Sb2SnTeSe4 [P1] / MS-B86bl (remark: doubtful: it includes the strain energy of another functional's geometry) / energy of mixing from Sb2SnSe5 and Sb2SnTe5 in the P1 structure: 11.85 meV/atom
Sb2SnTe4Se [P1] / DFT-r2SCAN (remark: doubtful: it includes the strain energy of another functional's geometry) / energy of mixing from Sb2SnSe5 and Sb2SnTe5 in the P1 structure: -4.927 meV/atom